Computed values

[HSE06] hexagonal Sc3CoGa3Ge2 (space group P-62m), -1.5% uniaxial strain parallel to [1-100]: average DOS within approximately ±0.2 eV of the Fermi level = 0.204 states/eV per atom, energy relative to the unstrained structure = 2.084 meV atom⁻¹, uniaxial tensile stress (negative in compression) = -2.642 GPa
[PBEsol] tetragonal Ti2NiSi2 (space group P4/mbm), with the lattice vectors of Ti2IrSi2: average DOS within approximately ±0.2 eV of the Fermi level = 0.594 states/eV per atom